DFT results

a single Cu adatom on Mo(110) with Mg in a quarter of its top layer by PBEsol (remark: not checked against measurements; the added element's arrangement is assumed) => hopping diffusion barrier in the easiest direction 0.745 eV
a single Au adatom on bare θ-TaN(0001), ending in Ta by RPBE (remark: the same calculation in r2SCAN+rVV10 missed its lab check on barriers) => hopping diffusion barrier in the easiest direction 0.241 eV
adsorbed Ru monomer on Cu(110) stretched biaxially by 3% by PBEsol (remark: not checked against measurements; the adatom is metastable, as it's lower once it enters or rearranges the surface) => hopping diffusion barrier in the easiest direction 0.402 eV, hopping diffusion barrier in the second easiest direction 1.856 eV, barrier for exchange with a surface atom 0.356 eV
single Mo adatom on Ru(0001) with Cu in a quarter of its top layer by r2SCAN+rVV10 (remark: not checked against measurements; the program warned about an electronic state; the slab's magnetism may be an artefact; the added element's arrangement is assumed) => hopping diffusion barrier in the easiest direction 1.331 eV
single Cu adatom on W(110) with Zr in a quarter of its top layer by RPBE (remark: not checked against measurements; the added element's arrangement is assumed) => hopping diffusion barrier in the easiest direction 0.640 eV
a single Ru adatom on Si(111), with one F on each top Si atom by PBEsol (remark: the same calculation in r2SCAN+rVV10 missed its lab check on barriers; it lies within the top layers, so is no ordinary adatom; an idealized termination) => hopping diffusion barrier in the easiest direction 2.071 eV
a single Mg adatom on bare TiN(111), ending in Ti by RPBE (remark: the same calculation in r2SCAN+rVV10 missed its lab check on barriers; the program warned about an electronic state; the slab's magnetism may be an artefact) => hopping diffusion barrier in the easiest direction 0.050 eV
individual Rh ad-atom on Rh(111) whose topmost layer has one in four atoms replaced by Ir by r2SCAN+rVV10 (remark: not checked against measurements; the program warned about an electronic state; the slab's magnetism may be an artefact; the added element's arrangement is assumed) => hopping diffusion barrier in the easiest direction 0.392 eV
individual Co ad-atom on Co(0001) whose topmost layer has one in four atoms replaced by Ag by RPBE (remark: not checked against measurements; the added element's arrangement is assumed) => hopping diffusion barrier in the easiest direction 0.926 eV, barrier for exchange with a surface atom 1.243 eV
adsorbed Ir monomer on Ti(0001) stretched biaxially by 3% by RPBE (remark: not checked against measurements) => hopping diffusion barrier in the easiest direction 0.273 eV, barrier for exchange with a surface atom 1.288 eV
a single Rh adatom on diamond(111), with one H on each top C atom by rev-vdW-DF2 (remark: the same calculation in r2SCAN+rVV10 missed its lab check on barriers; it has partly or wholly broken a bond of the surface) => hopping diffusion barrier in the easiest direction 1.154 eV
lone molybdenum adatom on a pseudomorphic Ru monolayer film on Ir(111) by RPBE (remark: not checked against measurements; the added element's arrangement is assumed) => hopping diffusion barrier in the easiest direction 0.540 eV
lone H ad-atom on Ni(100) by r2SCAN+rVV10 (remark: this method missed its lab check on barriers) => hopping diffusion barrier in the easiest direction 0.082 eV
adsorbed Ru monomer on Ta(110) stretched biaxially by 3% by RPBE (remark: not checked against measurements) => hopping diffusion barrier in the easiest direction 0.685 eV
lone Mo ad-atom on Fe(100) by RPBE (remark: the same calculation in r2SCAN+rVV10 missed its lab check on barriers) => hopping diffusion barrier in the easiest direction 0.240 eV, barrier for exchange with a surface atom 0.517 eV
lone Ru ad-atom on Au(100) by r2SCAN+rVV10 (remark: this method missed its lab check on barriers; the adatom is metastable, as it's lower once it enters or rearranges the surface) => hopping diffusion barrier in the easiest direction 1.147 eV, barrier for exchange with a surface atom 0.271 eV